Within PBEsol, Pb2CGe (space group Cm) (-3% biaxial strain in the (100) plane) is found to have a unit-cell parameter a of 14.19 angstrom, a lattice parameter b of 3.513 angstrom, a lattice parameter c of 11.12 angstrom, a mass per unit volume of 9.052 g cm⁻³, a mean distance to the closest neighbouring atom of 2.401 angstrom and a shortest center-to-vertex distance in the C coordination polyhedron of 2.220 angstrom.
Au3Sn (space group P-6m2) (under 7.5 GPa) was studied in LDA, where its unit-cell parameter a equals 2.953 angstrom, its lattice parameter c equals 9.334 angstrom, its mass per unit volume equals 16.72 g cm⁻³, its mean distance to the closest neighbouring atom equals 2.861 angstrom, its shortest center-to-vertex distance in the Sn coordination polyhedron equals 2.948 angstrom and its longest Sn–X distance (X = first-shell neighbor) equals 2.953 angstrom.
Cd3Zn3C2Te2 (space group Cmm2) was studied in PBE, where its unit-cell parameter a equals 7.224 angstrom, its lattice parameter b equals 8.286 angstrom, its lattice parameter c equals 6.878 angstrom, its mass per unit volume equals 6.555 g cm⁻³ and its mean distance to the closest neighbouring atom equals 2.305 angstrom.
As measured, RbI (cubic, Fm-3m) at ambient pressure has a density of 3.55 g/cm³ (298 K). As measured, RbI (rock-salt, Fm-3m) at ambient pressure has a = 7.34 Å (298 K, powder X-ray diffraction). rock-salt rubidium iodide (space group Fm-3m) (under 3 GPa) was studied in r2SCAN, where its unit-cell parameter a equals 6.985 angstrom, its mass per unit volume equals 4.138 g cm⁻³, its mean distance to the closest neighbouring atom equals 3.493 angstrom, its shortest center-to-vertex distance in the Rb coordination polyhedron equals 3.493 angstrom, its longest Rb–X distance (X = first-shell neighbor) equals 3.493 angstrom and its relative change in volume ΔV/V0 equals -16.02 %.
Within PBEsol, OS3Tl2Y2 (space group Pm) (biaxially strained by -2% in the (001) plane) is found to have a unit-cell parameter a of 6.497 angstrom, a lattice parameter b of 3.728 angstrom, a lattice parameter c of 7.926 angstrom, a mass per unit volume of 6.296 g cm⁻³, a mean distance to the closest neighbouring atom of 2.577 angstrom and a shortest center-to-vertex distance in the Y coordination polyhedron of 2.163 angstrom.
Mg6S7Zn (space group R-3m) ([0001] axis strained uniaxially by +1%) was studied in PBEsol, where its unit-cell parameter a equals 3.639 angstrom, its lattice parameter c equals 63.09 angstrom, its mass per unit volume equals 2.999 g cm⁻³, its mean distance to the closest neighbouring atom equals 2.577 angstrom, its shortest center-to-vertex distance in the Zn coordination polyhedron equals 2.537 angstrom and its longest Zn–X distance (X = first-shell neighbor) equals 2.537 angstrom.
Within PBE, Ge2SiSn (space group P3m1) ([11-20] axis strained uniaxially by +2.4%) is found to have a unit-cell parameter a of 4.180 angstrom, a lattice parameter c of 13.68 angstrom, a mass per unit volume of 4.616 g cm⁻³, a mean distance to the closest neighbouring atom of 2.512 angstrom, a shortest center-to-vertex distance in the Ge coordination polyhedron of 2.421 angstrom and a longest Ge–X distance (X = first-shell neighbor) of 2.685 angstrom.
Within PBEsol, CoCuIn (space group P63/mmc) is found to have a unit-cell parameter a of 4.310 angstrom, a lattice parameter c of 5.194 angstrom, a mass per unit volume of 9.430 g cm⁻³ and a mean distance to the closest neighbouring atom of 2.525 angstrom.
Within PBE, a free-standing 2D crystal of S4SnTi is found to have a unit-cell parameter a of 3.549 angstrom, a lattice parameter b of 6.300 angstrom, a mean distance to the closest neighbouring atom of 2.485 angstrom, a thickness t measured between outermost atomic centres of 2.905 angstrom, a shortest center-to-vertex distance in the S coordination polyhedron of 2.454 angstrom and a longest S–X distance (X = first-shell neighbor) of 2.625 angstrom.
Hf2Mo3N6W (space group P3m1) (under 4.5 GPa) was studied in r2SCAN, where its unit-cell parameter a equals 2.910 angstrom, its lattice parameter c equals 17.12 angstrom, its mass per unit volume equals 12.07 g cm⁻³, its mean distance to the closest neighbouring atom equals 2.195 angstrom, its shortest center-to-vertex distance in the W coordination polyhedron equals 2.183 angstrom and its longest W–X distance (X = first-shell neighbor) equals 2.195 angstrom.
Within PBE, AgCl6K2Lu (space group Fm-3m) is found to have a unit-cell parameter a of 10.61 angstrom, a mass per unit volume of 3.187 g cm⁻³, a mean distance to the closest neighbouring atom of 2.831 angstrom, a shortest center-to-vertex distance in the K coordination polyhedron of 3.753 angstrom and a longest K–X distance (X = first-shell neighbor) of 3.753 angstrom.
NbP2Ta (space group Imm2) was studied in PBE, where its unit-cell parameter a equals 3.333 angstrom, its lattice parameter b equals 3.347 angstrom, its lattice parameter c equals 11.42 angstrom, its mass per unit volume equals 8.752 g cm⁻³, its mean distance to the closest neighbouring atom equals 2.536 angstrom and its shortest center-to-vertex distance in the Ta coordination polyhedron equals 2.536 angstrom.
Al2BGa3N6 (space group Cm) was studied in PBEsol, where its unit-cell parameter a equals 11.23 angstrom, its lattice parameter b equals 3.056 angstrom, its lattice parameter c equals 7.334 angstrom, its mass per unit volume equals 4.898 g cm⁻³, its mean distance to the closest neighbouring atom equals 1.796 angstrom and its β (conventional cell) equals 105.4 deg.
Within PBE+D3(BJ), Mo2S7SeV2 (space group Pm) ([001] axis strained uniaxially by -2%) is found to have a unit-cell parameter a of 5.478 angstrom, a lattice parameter b of 3.165 angstrom, a lattice parameter c of 11.66 angstrom, a mass per unit volume of 4.907 g cm⁻³, a mean distance to the closest neighbouring atom of 2.376 angstrom and a shortest center-to-vertex distance in the V coordination polyhedron of 2.340 angstrom.
Within PBE+U, Ca3Ni2O6 (space group R-3c) is found to have a unit-cell parameter a of 9.087 angstrom and a lattice parameter c of 10.59 angstrom.
Within PBE, CoNiRuSi6 (space group Imm2) (biaxially strained by +0.5% in the (001) plane) is found to have a unit-cell parameter a of 3.831 angstrom, a lattice parameter b of 5.623 angstrom, a lattice parameter c of 11.52 angstrom, a mass per unit volume of 5.181 g cm⁻³, a mean distance to the closest neighbouring atom of 2.342 angstrom and a shortest center-to-vertex distance in the Si coordination polyhedron of 2.321 angstrom.
Within PBE, K2MoS6Zr (space group P4/mmm) (under 6 GPa) is found to have a unit-cell parameter a of 4.806 angstrom, a lattice parameter c of 9.554 angstrom, a mass per unit volume of 3.445 g cm⁻³, a mean distance to the closest neighbouring atom of 2.565 angstrom and an average S-site bond length (first coordination sphere) of 2.381 angstrom.
CdCoO2 (space group Pmc21) (spins alternating (001) planes) was studied in PBEsol, where its unit-cell parameter a equals 3.313 angstrom, its mass per unit volume equals 6.242 g cm⁻³ and its mean distance to the closest neighbouring atom equals 1.989 angstrom.
Within PBEsol, Al5N6Sc (space group C2/m) ([010] axis strained uniaxially by +2%) is found to have a unit-cell parameter a of 5.033 angstrom, a lattice parameter b of 8.949 angstrom, a lattice parameter c of 5.030 angstrom, a mass per unit volume of 4.088 g cm⁻³, a mean distance to the closest neighbouring atom of 2.008 angstrom and a shortest center-to-vertex distance in the Sc coordination polyhedron of 2.136 angstrom.
Within r2SCAN, AlIn4P2Sb3 (space group Imm2) (biaxially strained by +1% in the (001) plane) is found to have a unit-cell parameter a of 4.424 angstrom, a lattice parameter b of 4.454 angstrom, a lattice parameter c of 30.65 angstrom, a mass per unit volume of 5.024 g cm⁻³, a mean distance to the closest neighbouring atom of 2.670 angstrom and a shortest center-to-vertex distance in the Al coordination polyhedron of 2.497 angstrom.
Within PBE+D3(BJ), Bi2SSb2Se3Te2 (space group Pm) is found to have a unit-cell parameter a of 7.180 angstrom, a lattice parameter b of 4.144 angstrom, a lattice parameter c of 9.869 angstrom, a mass per unit volume of 6.907 g cm⁻³, a mean distance to the closest neighbouring atom of 2.849 angstrom and a β (conventional cell) of 103.9 deg.
Within r2SCAN, SSeZn2 (space group P3m1) (biaxially strained by +0.8% in the (0001) plane) is found to have a unit-cell parameter a of 3.933 angstrom, a lattice parameter c of 12.76 angstrom, a mass per unit volume of 4.697 g cm⁻³, a mean distance to the closest neighbouring atom of 2.378 angstrom, a shortest center-to-vertex distance in the Se coordination polyhedron of 2.430 angstrom and a longest Se–X distance (X = first-shell neighbor) of 2.460 angstrom.
Within PBE, BaIn2O5Sr (space group Cc) ([100] axis strained uniaxially by +1%) is found to have a unit-cell parameter a of 17.54 angstrom, a lattice parameter b of 6.152 angstrom, a lattice parameter c of 5.968 angstrom, a mass per unit volume of 5.856 g cm⁻³, a mean distance to the closest neighbouring atom of 2.213 angstrom and a shortest center-to-vertex distance in the In coordination polyhedron of 2.047 angstrom.
Within PBEsol, Au3Be3HgMn (space group R3) is found to have a unit-cell parameter a of 7.081 angstrom, a lattice parameter c of 7.729 angstrom, a mass per unit volume of 12.96 g cm⁻³, a mean distance to the closest neighbouring atom of 2.437 angstrom, a shortest center-to-vertex distance in the Be coordination polyhedron of 2.367 angstrom and a longest Be–X distance (X = first-shell neighbor) of 2.789 angstrom.
Within PBE, BaSrTi2O6 (BST50) (space group Pm) (biaxially strained by +1.2% in the (001) plane) is found to have a unit-cell parameter a of 4.089 angstrom, a lattice parameter b of 4.007 angstrom, a lattice parameter c of 7.937 angstrom, a mass per unit volume of 5.320 g cm⁻³, a mean distance to the closest neighbouring atom of 2.066 angstrom and a shortest center-to-vertex distance in the Ba coordination polyhedron of 2.800 angstrom.
Ge2Si2TaTi3 (space group Pmmm) (biaxially strained by -4.5% in the (100) plane) was studied in PBE, where its unit-cell parameter a equals 3.830 angstrom, its lattice parameter b equals 4.372 angstrom, its lattice parameter c equals 7.201 angstrom, its mass per unit volume equals 7.243 g cm⁻³, its mean distance to the closest neighbouring atom equals 2.620 angstrom and its shortest center-to-vertex distance in the Ta coordination polyhedron equals 2.660 angstrom.
La2O6RuTi (space group P4/mmm) was studied in LDA, where its unit-cell parameter a equals 3.915 angstrom, its lattice parameter c equals 7.660 angstrom, its mass per unit volume equals 7.393 g cm⁻³ and its mean distance to the closest neighbouring atom equals 2.076 angstrom.
AlGa5P6 (space group Cm) was studied in PBE, where its unit-cell parameter a equals 20.22 angstrom, its lattice parameter b equals 3.894 angstrom, its lattice parameter c equals 6.741 angstrom, its mass per unit volume equals 3.726 g cm⁻³, its mean distance to the closest neighbouring atom equals 2.382 angstrom and its β (conventional cell) equals 109.5 deg.
Ga2AsSb (space group P3m1) was studied in PBE, where its unit-cell parameter a equals 4.223 angstrom, its lattice parameter c equals 6.963 angstrom, its mass per unit volume equals 5.189 g cm⁻³, its mean distance to the closest neighbouring atom equals 2.548 angstrom, its shortest center-to-vertex distance in the Ga coordination polyhedron equals 2.501 angstrom and its longest Ga–X distance (X = first-shell neighbor) equals 2.697 angstrom.
Within PBEsol, KScZr2O6 (space group P4/mmm) is found to have a unit-cell parameter a of 4.037 angstrom, a lattice parameter c of 8.200 angstrom, a mass per unit volume of 4.505 g cm⁻³ and a mean distance to the closest neighbouring atom of 2.178 angstrom.
Co9Ta2Ti (space group P-3m1) ([0001] axis strained uniaxially by -1.2%) was studied in PBE, where its unit-cell parameter a equals 5.126 angstrom, its lattice parameter c equals 6.182 angstrom, its mass per unit volume equals 11.10 g cm⁻³, its mean distance to the closest neighbouring atom equals 2.523 angstrom, its shortest center-to-vertex distance in the Ti coordination polyhedron equals 2.515 angstrom and its longest Ti–X distance (X = first-shell neighbor) equals 2.563 angstrom.
GaInSeTe (space group R3m) (biaxially strained by +2.4% in the (0001) plane) was studied in PBE+D3(BJ), where its unit-cell parameter a equals 4.157 angstrom, its lattice parameter c equals 24.41 angstrom, its mass per unit volume equals 5.333 g cm⁻³, its mean distance to the closest neighbouring atom equals 2.663 angstrom, its shortest center-to-vertex distance in the Ga coordination polyhedron equals 2.628 angstrom and its longest Ga–X distance (X = first-shell neighbor) equals 2.704 angstrom.